Calculated properties

## monoclinic Na4YbSi2Te6 (space group C2, no. 5)
r2SCAN+rVV10 results
atomic volume: 29.8 A^3/atom

## Sc4RhAu2Zn (space group R-3m)
r2SCAN results
remark: metallic, and in good metals electrons carry most of the heat
bulk modulus divided by modulus of rigidity: 2.95
speed of longitudinal sound waves: 4.42 km s⁻¹
transverse wave speed cT: 2.14 km s⁻¹
average speed of sound: 2.40 km s⁻¹
Debye temperature θD: 271 K
κph,min: 0.69 W m⁻¹ K⁻¹

## monoclinic CsCuScCl5 (space group C2/c, no. 15)
r2SCAN + SOC results
valence-band spin splitting: 0.00 meV
valence-band linear Rashba/Dresselhaus spin-splitting coefficient: 0.00 eV Å
conduction band spin-splitting energy: 0.00 meV
SOC-induced spin-splitting parameter α (conduction band): 0.00 eV Å

## cubic TaFeCoAl (space group F-43m, no. 216)
r2SCAN results
unscreened free-carrier plasma energy ħω_p: 3.77 eV
energy of the lowest plasmon mode: 20.73 eV
total solar absorptance of an opaque surface: 50 %
daylight transmission at 10 nm thickness: 21 %
average interband contribution to Im(ε) in the 800–2500 nm range: 14

## monoclinic Rb2Na3InBr6 (space group C2/m, no. 12)
r2SCAN + SOC results
valence-band spin splitting: 0.00 meV
valence-band linear Rashba/Dresselhaus spin-splitting coefficient: 0.00 eV Å
conduction band spin-splitting energy: 0.00 meV
SOC-induced spin-splitting parameter α (conduction band): 0.00 eV Å

## trigonal VMnAl (space group P3m1, no. 156)
r2SCAN results
atomic volume: 13.7 A^3/atom

## monoclinic Sr2RhSnO6 (space group P2_1/c, no. 14), 119Sn Mössbauer spectrum
r2SCAN results
isomer shift at Sn nuclei (CaSnO3 or SnO2 standard): 0.13 mm/s
Sn Mössbauer ΔEQ: 0.30 mm/s
EFG Vzz (Sn): -3.58 ×10²¹ V/m²
asymmetry parameter of the electric field gradient at Sn: 0.36

## hexagonal Sc4ZnC2S (space group P-6m2, no. 187)
r2SCAN results
3p-projected electron count per S site in the occupied bands: 4.8
EF-referenced center of mass of the occupied S 3p partial DOS: -4.18 eV

## cubic Sc6Sn2O (space group Fm-3m, no. 225)
r2SCAN results
magnetisation μ0M: 0.29 T
spin polarization P at the Fermi energy: -24 %

## hexagonal Sc3Ru2RhAl3 (space group P-62m, no. 189)
r2SCAN results
3p-projected electron count per Al site in the occupied bands: 2.2
EF-referenced center of mass of the occupied Al 3p partial DOS: -3.27 eV

## cubic NbMnFe4 (space group F-43m, no. 216)
r2SCAN results
optical reflectivity R at 450 nm: 53 %
optical reflectivity R at 550 nm: 61 %
optical reflectivity R at 633 nm: 62 %
optical reflectivity R at 650 nm: 62 %

## tetragonal Hf2Ni2InBi (space group I-42d, no. 122)
r2SCAN shifted to the HSE06 gap results
refractive index in the long-wavelength limit: 4.63
ε∞: 21.4
n(589 nm): 4.60
optical birefringence (λ → ∞): 0.024
birefringence value (Δn) at λ = 589 nm: 0.182
absorption threshold for vertical transitions at α = 1 μm⁻¹: 0.82 eV